Simulation summary

Calculations on NiFe in #221 with SevenNet-l3i5 (machine-learned potential) yield a formation energy per atom of -0.05 eV/atom.
Calculations on NbWGe2Si2 in #12 with PET-OMAD-S (machine-learned potential) yield a formation energy per atom of -0.35 eV/atom.
With MACE-MPA-0 (machine-learned potential), we obtain for HfRh4Zn2Si in #123 a formation energy per atom of -0.78 eV/atom.
With PET-OMAD-S (machine-learned potential), we obtain for Ga4AlN3As2 in #8 a formation energy per atom of -0.40 eV/atom.